DFT results

Formula & Space group & Case & Theory & Calculated band-gap energy [eV] & experiment \\
\hline
body-centered cubic iridium & - & - & vdW-DF & 0.0 & Ir (fcc, Fm-3m): band gap = 0 eV (a metal, no gap) \\
Sc2O3 & C2/m & - & HSE06 hybrid DFT & 5.6 & Sc2O3 (Ia-3): band gap = 6.0 eV (approximate) \\
TaNbSe5 & Cm & - & HSE06@PBE & 1.0 & - \\
ordered Ba$_{1.5}$Sr$_{0.5}$ZrO$_{4}$ & Amm2 & +1.5% uniaxial strain parallel to [001] & mBJ & 4.1 & - \\
spinel MgGa2O4 & Fd-3m & +2% biaxial strain in the (001) plane & GGA-PBEsol & 2.9 & - \\
zinc-blende aluminum phosphide & F$\bar{4}$3m & - & PW91 & 1.6 & band gap = 2.45 eV (300 K) \\
Sc2F3Cl3 & P-6m2 & - & HSE06 hybrid DFT & 3.8 & - \\
In$_{2}$Ga$_{4}$ScAlO$_{12}$ & P1 & - & AM05 & 2.2 & - \\